Computed values

Pt4Se5Te3 (P3m1), Cl substituting for Te (site 1 of 3), 1 in 9 | optB88-vdW (remark: doubtful: it includes the strain energy of another functional's geometry) | substitution energy -0.2 eV
InGaAlN3 (P3m1), (11-20) surface, 8.2 Å film | LDA | ionization energy 5.5 eV